Calculated properties

Er on Sr's site in Aurivillius-phase SrBi2Ta2O9 in Cmc21 was studied in DFT-HSE06 (remark: a further charge may be stable; this method missed its lab check), where its q_max (stable charge states) equals 1 e and its minimum stable charge state equals 0.00 e. An O atom (bonded to 2 In, 1 Ga and 1 Zn; to 2 In and 1 Ga without the defect; 2.79 Å from the defect) at an O vacancy with one H 3.0 Å away (charge -1; as H on metal; the missing O was bonded to 1 In, 1 Ga and 1 Zn; the metals nearest to the vacant site are Zn at 1.6 Å, In at 2.0 Å, Ga at 2.5 Å, Zn at 3.1 Å and Zn at 3.5 Å) in amorphous InGaZnO4 quenched at 270 K/ps was studied in LAK on r2SCAN geometries (remark: such values missed their lab check; a learned potential made the glass; it may ionize in a larger cell; metals trap two of the electrons, and in HSE06 such forms are almost never as stable as charge +1; includes a lasting rearrangement of the glass), where its nuclear quadrupole coupling constant C_Q of ¹⁷O equals 3.71 MHz. Within LAK on r2SCAN geometries, the metal atom (of those within 4 Å) whose 1s level changes most at an O vacancy (charge +2) in amorphous 1:2:1 indium-gallium-zinc oxide (remark: such values missed their lab check, which had only other elements; a learned potential made the glass; some sites aren't minima in HSE06; some sites include a lasting rearrangement of the glass) is found to have a mean absolute ¹¹⁵In NQCC (C_Q) for 6 sites occupied by In of 227 MHz, a min. absolute ¹¹⁵In QCC (C_Q, 6 In sites) of 154 MHz, a magnitude of the ¹¹⁵In NQCC C_Q, highest of 6 In-occupied sites of 308 MHz and a standard deviation (1σ) of the magnitude of the ¹¹⁵In quadrupolar coupling constant C_Q over 6 In sites of 64 MHz. A Zn atom (bonded to 4 O; 2.99 Å from the defect) at an O vacancy with one H 2.9 Å away (charge -1; as H on metal; the missing O was bonded to 1 Ga and 3 Zn; the metals nearest to the vacant site are Zn at 1.7 Å, Ga at 1.7 Å, Zn at 1.7 Å, Zn at 2.6 Å and Zn at 2.9 Å) in amorphous In-Ga-Zn oxide (In:Ga:Zn = 1:3:6) was studied in HSE06 on r2SCAN geometries (remark: such values missed their lab check; a learned potential made the glass; metals trap two of the electrons, and in HSE06 such forms are almost never as stable as charge +1), where its C_Q(⁶⁷Zn) equals -19.9 MHz. Within DFT-r2SCAN, scandium replacing titanium (ScTi) in TiSi2 in Cmcm, no. 63 (remark: not checked against measurements) is found to have a heat of solution of scandium (references: bulk Sc and bulk Ti) of 0.21 eV. An ordered monolayer of the alcohol C8H18O (R-OH → RO* + H*, R = octyl, H* on a surface anion) on bare tetragonal SrTiO3(001), SrO-ended was studied in optB88-vdW on rev-vdW-DF2 geometries (remark: not checked against measurements; a small difference, which magnifies errors), where its ΔE per added molecule (3.30 → 4.95 molecules/nm², ΔE < 0 favorable) equals -2.1 eV. Within ωB97X-D3(BJ), the gas-phase oxidative addition NbCp(CO)3 + CH3CH2I → Nb(C2H5)CpI(CO)3 is found to have a q(Nb) (Hirshfeld, reactant 1) of 0.40 e, a C–I interatomic distance for the bond undergoing reaction in the second reactant of 2.13 Å, a MBO(C–I) for the reacting bond in the second reactant of 1.03 and a Hirshfeld charge of the reacting C atom in the second reactant of -0.08 e. Within DFT-r2SCAN, an In atom (with a share of the trapped electrons; neighbours O at 2.14, 2.16, 2.33 and 2.48 Å; nearest metal In at 2.90 Å; 4.56 Å from the defect) at interstitial H (charge -1; as a hydroxyl; nearest metals Ga at 2.4 Å, In at 2.4 Å, In at 2.5 Å, In at 2.7 Å and In at 3.5 Å) in In-Ga-O in the amorphous phase (In:Ga at. ratio 3:1) (remark: not checked against measurements; a learned potential made the glass; metals trap two of the electrons, and in HSE06 such forms are almost never as stable as charge +1; includes a lasting rearrangement of the glass; without the cell's charged background, about 0.2 eV higher per unit of positive charge; with the core hole its sign may differ) is found to have an initial-state ΔBE(In 1s) vs. the In mean in the defect-free film of 0.44 eV and a change in the atom's initial-state In 1s binding energy on introducing the defect of -0.25 eV. Within HSE06 on r2SCAN geometries, Cu substituting for Ga at the P core of a 30° Shockley partial in GaP in F-43m, no. 216 (Burgers vector 1/6⟨112⟩, line along ⟨110⟩, glide plane (111), core structure: glide set, with its core atoms paired along the line, one defect per 15.4 Å of line) (remark: the same calculation in r2SCAN missed its lab check in Si; includes the potential of a charged line, which depends on the cell) is found to have a dislocation binding energy of the defect with charge -2, positive if attractive of 0.76 eV and a dislocation binding energy of the defect with charge -1, positive if attractive of 0.98 eV. Co_2 cluster on β-Si3N4(10-10) with 4.5 NH2 and 4.5 NH groups per nm² (without surface reaction) was studied in HSE06+D3(BJ)//r2SCAN+rVV10 (remark: the same calculation in r2SCAN+rVV10 missed its lab check; may include a change of the surface itself; an atom lies within the surface), where its flat-lying to heaped or upright conversion energy equals 0.13 eV. SiH2Cl2* on Si-terminated RhSi(011) (MnP prototype, b < a < c) at a preadsorbed Si coverage of 12.6 nm⁻² (A = 1.58 nm²) was studied in r2SCAN+rVV10//rev-vdW-DF2 (remark: the same calculation in rev-vdW-DF2 missed its lab check on clean surfaces; an adsorbed state may be short-lived; the search may have missed a lower arrangement of the layer), where its ΔE_ads relative to the clean surface (positive = weaker adsorption) equals 0.10 eV. Indium at an interstitial site (In_i) in AlTi2N in P63/mmc, no. 194 was studied in RPBE on r2SCAN geometries (remark: not checked against measurements; it pushes an atom of Al off its site), where its E_sol(In) vs. bulk In equals 2.66 eV. Interstitial H in CaF2 in Fm-3m (net spin 1 μB at charge 0 and 0 μB at charge -1) was studied in DD-r2SCAN (remark: one charge is never the lowest (negative U); such values missed their lab check), where its emission FWHM at 0 K for electron capture in charge state 0 equals 0.75 eV and its emission linewidth at 0 K for hole capture by the -1 charge state equals 0.76 eV. Within DFT-r2SCAN, interstitial ruthenium (Ru_i) diffusion in HfSiO4 in I41/amd, no. 141 (path: the lowest for long-range travel along one line, charge +2) (remark: a change of spin could lower the barrier; the supercell may bias an open shell's anisotropy; a doubtful electronic state; not checked against measurements) is found to have a slope of migration energy vs. tensile biaxial strain in the (001) plane of -258 meV/% and a dE_m/dε (uniaxial stress ∥ [100], tensile ε > 0) of -122 meV/%. Within DD-PBE0 on HSE06 geometries, vanadium replacing silicon paired with chlorine replacing carbon in 4H-SiC (4H polytype, charge 0, spin 1, on the quasi-cubic site of C and the quasi-cubic site of Si, about Cs symmetry, nucleus: Si with 4 C at 1.85 to 1.93 Å, 2.7 Å from the atom with the most spin) (remark: the isotropic part lacks core polarization) is found to have an isotropic part of the ²⁹Si hyperfine tensor of -17.6 MHz and an anisotropic HF interaction constant b for ²⁹Si (defined by A∥ = a + 2b) of -0.70 MHz. the vapor-phase ligand metathesis of RhCl3 with SiH2I2 giving RhCl2I and SiH2ClI was studied in CCSD(T)//ωB97X-D3(BJ) (remark: not checked against measurements; a ground state's spin is unsure; its basis overbinds saddles with such heavy atoms, so the barrier is probably too low), where its enthalpy barrier at 298 K with respect to the free reactants on the singlet potential energy surface equals -69.6 kJ mol⁻¹. SiCl4 adsorbed on Ni/Si-terminated NiSi(111) precovered with 6.9 CO per nm² (1.16 nm² cell) was studied in rev-vdW-DF2 (remark: this method missed its lab check on clean surfaces; the surface itself rearranges), where its adsorption energy (negative values indicate binding) equals -0.51 eV and its ΔE_ads relative to the clean surface (positive = weaker adsorption) equals -0.10 eV. the aqueous conversion of [ScBr(H2O)5]²⁺ (octahedral, singlet) to [ScBr(H2O)7]²⁺ (square antiprismatic, singlet) (balanced with H2O(l)) was studied in LC-ωPBE-D3(BJ)/SMD//B3LYP-D4 with no outer waters (remark: not checked against measurements), where its standard free energy change ΔG° at 25 °C equals 26.5 kJ mol⁻¹. Within HSE06 ΔSCF on r2SCAN+rVV10 geometries, an N atom (in C8H26HfN4; bonded to 2 C and Hf; one of 2 alike) of reacted Hf(NMe2)4 (turned into C8H26HfN4 (with H2 from the slab, on O)) on AlN(0001) with 75% OH and 25% H2O on the top-layer Al sites (adsorbed at a surface density of 1.00 × 10¹⁴ per cm²) (remark: not checked against measurements; the slab has an unscreened polarization field; the surface is metastable, as it has a lower form; other products may be lower) is found to have a ΔEB(N 1s) vs. N bonded to 2 C and 1 Hf in Hf(NMe2)4(g) of 0.72 eV. Within RPBE ΔSCF on r2SCAN+rVV10 geometries, a C atom (bonded to O and Co, and to Cu of the surface; one of 2 alike) of intact adsorbed Co(CO)3(NO) on pristine Cu(111) (adsorbed at a surface density of 1.14 × 10¹⁴ per cm²) (remark: not checked against measurements) is found to have a C 1s BE shift (adsorbate-free surface WF added, ref. C bound to O and Co in Co(CO)3(NO) gas) of -2.95 eV. the Mo(111) slab with a single Ag-for-Mo substitution at 5.2 Å depth was studied in BEEF-vdW on rescaled rev-vdW-DF2 geometries (remark: the same calculation in rev-vdW-DF2 missed its lab check on pure metals), where its substitution energy of Ag for Mo relative to bulk Ag and bulk Mo equals 2.32 eV. Within r2SCAN+rVV10 with PBEsol's Born charges and ε∞, perovskite SrZrO3 with 1 Al for Zr and 1 Ta for Zr in 8 formula units (lowest arrangement found, stress-free, space group P-1, pseudocubic axes a ≤ b ≤ c, single domain at 0 K and fixed strain) (remark: not checked against measurements) is found to have an effective k value along c over ±1 MV/cm of 47.5, an induced polarization along c at 1 MV/cm of 4.12 μC cm⁻² and an ESD at 1 MV/cm along c of 2.03 J/cm³. Within DFT-r2SCAN, an O atom (bonded to 2 In and 1 Ga; 3.45 Å from the defect) at an O vacancy holding one H (charge -1; as H on metal; the missing O was bonded to 1 In and 2 Ga; nearest metals Ga at 2.0 Å, Ga at 2.2 Å, In at 2.3 Å, In at 2.8 Å and In at 3.5 Å) in In-Ga-O in the amorphous phase (In:Ga at. ratio 1:1) (remark: not checked against measurements; a learned potential made the glass; metals trap two of the electrons, and in HSE06 such forms are almost never as stable as charge +1; includes a lasting rearrangement of the glass; without the cell's charged background, about 0.2 eV higher per unit of positive charge; with the core hole its sign may differ) is found to have an initial-state ΔBE(O 1s) vs. the O mean in the defect-free film of -0.86 eV and a change in the atom's initial-state O 1s binding energy on introducing the defect of -0.12 eV. Within B3LYP-D4/C-PCM, the transition state in the aqueous cleavage of the Si-Si bond of Si(SiH3)F2-SiH3 (a cluster model of silicon) by water (1 further explicit water, in pure water, direct path with no adduct; at this point: Si-O forms, Si-Si breaks and H transfer) is found to have an interatomic distance r(Si-Si) for the bond to the departing group of 3.369 Å, a magnitude of the unstable-mode frequency of 109 cm-1, an incipient Si–O bond length of 1.663 Å and an angle between the forming bond and the leaving-group bond of 72 deg. the reaction HCl* → Cl* + H* on Si-terminated NiSi2(111) precovered with 9.5 Cl per nm² (A = 1.15 nm²) was studied in rev-vdW-DF2 (remark: this method missed its lab check on clean surfaces' barriers; the surface itself rearranges; the layer rearranges into a higher form than its reference, and a lower one may exist), where its ETS − EIS, with the adsorbed reactant as initial state equals 1.25 eV, its reverse barrier height, Eb,rev, from products at infinite separation on the surface equals 1.37 eV, its transition-state energy referenced to the vapor-phase reactant equals 1.06 eV and its transition-state energy relative to that on the clean surface, both referenced to the gas phase equals 1.01 eV. The band of the Mo-N stretch of NH bonded to two Hf and Mo (mixed with the skeletal bend at Hf bonded to N and five O; one mode per cell) at the reacting site after the step N-H* + MoO2Cl2 → N-MoO2Cl* + HCl on aminated monoclinic-phase HfO2(001) surface with 3.8 nm⁻² bridging NH2 plus 3.8 nm⁻² bridging OH (simulation cell of 1.1 nm²) was studied in DFT-PBEsol (remark: such values missed their lab check in r2SCAN+rVV10; the product may have lower forms), where its harmonic vibrational frequency equals 645 cm-1. Within RPBE//rev-vdW-DF2, the reaction Ru(CH2CHCH2)2(cod)* → Ru(CH2CHCH2)(CH2CHCH)(cod)* + H* on Ru(0001) precovered with 7.5 O per nm² (1.59 nm² cell, cod: 1,5-cyclooctadiene) (remark: any barrier to entering the layer is left out) is found to have a transition-state energy referenced to the vapor-phase reactant of 1.08 eV. The gallium–gold complex (GaSi–AuSi) in diamond cubic Si (most stable configuration of each charge state) was studied in DFT-HSE06 (remark: the spin is unsure), where its ΔE^f (q = 0, hydrostatic, ΔV/V0 = -1.5%) equals 68 meV, its ΔE^f (q = 0, hydrostatic, ΔV/V0 = +1.5%) equals -69 meV, its ΔEf at -2% biaxial strain in the (001) plane, lowest-energy defect orientation, q = 0 equals 66 meV, its ΔEf at +2% biaxial strain in the (001) plane, lowest-energy defect orientation, q = 0 equals -158 meV, its formation energy at -1% strain under [110] uniaxial stress relative to the unstrained crystal, charge state 0, energetically most favourable orientation equals -14 meV and its formation energy at +1% strain under [110] uniaxial stress relative to the unstrained crystal, charge state 0, energetically most favourable orientation equals -61 meV. the dissociation of adsorbed Nb(CH3)3Cl2 into adsorbed Nb(CH3)2Cl2 and CH3 on Si-terminated NbSi2(10-12) with 9.8 preadsorbed H atoms per nm² (A = 1.53 nm²) was studied in RPBE//rev-vdW-DF2 (remark: the layer rearranges into a higher form than its reference, and a lower one may exist; the reactant is unbound in this method, so this means little), where its ETS − EIS, with the adsorbed reactant as initial state equals 0.12 eV. the reaction [Hg(C3H4N2)(H2O)5]²⁺ ⇌ [Hg(C3H4N2)(OH)(H2O)]⁺ + 3 H2O + H⁺ in aqueous solution (ligand, in any protonation state: imidazole) was studied in DLPNO-CCSD(T)/CBS//B3LYP-D4 plus ωB97M-V/SMD solvation with no outer waters and a literature proton hydration energy (remark: the same calculation in ωB97M-V/SMD missed its lab check; the method's mean absolute error on like measurements is 4.4 log units), where its pK_a at 25 °C equals -8.3. Within DD-RSH-CAM, barium replacing gallium (BaGa) in Al3GaP4 in P-43m, no. 215 (alloy with ordered site occupancies) (remark: this method missed its lab check) is found to have a q_max (stable charge states) of 1 e and a minimum stable charge state of -1 e. Within RPBE-D3(0) on r2SCAN+rVV10 geometries, one Cl atom on free-standing monolayer 1H-MoS2 with O in place of one S of the upper face (remark: r2SCAN+rVV10 missed the one such barrier measured; bonds of the sheet break open; new bonds form within the sheet; partly strain, at r2SCAN+rVV10's lattice constant) is found to have an energy of the penetration transition state with respect to the isolated atom of 6.60 eV, an ETS for penetration relative to ½ Cl2 of 7.90 eV and a saddle-point energy for passage through the sheet, relative to the pristine-sheet adatom of 7.46 eV.